Simulation summary

| compound | case | method | remark | lowest segregation energy, referenced to a substitutional site in bulk Mo (negative values favour segregation) [eV] |
|---|---|---|---|---|
| Mn at the Σ13 (431)[-111] symmetric tilt grain boundary in bcc Mo | one solute atom per 1.01 nm² | DFT-r2SCAN | this method missed its lab check | -0.34 |